Computed values

At the r²SCAN level, tetragonal PmPt₂B₂C [No. 123] shows a B0 of 211 GPa.